First-principles data

Compound  System  Theory  Remark  ¹¹⁵In quadrupole coupling C_Q (eQV_zz/h) [MHz]  η (EFG)
InGaZnO4 (amorphous, low density, 4.75 g/cm³)  In atom (bonded to 4 O; to 5 O without the defect; 2.49 Å from the defect) at an O vacancy (charge +2; the missing O was bonded to 2 In and 1 Ga; nearest metals In at 1.9 Å, In at 2.5 Å, Ga at 2.7 Å, Ga at 3.4 Å and In at 3.8 Å)  DFT (r2SCAN)  such values missed their lab check, which had only other elements; a learned potential made the glass  -202  0.62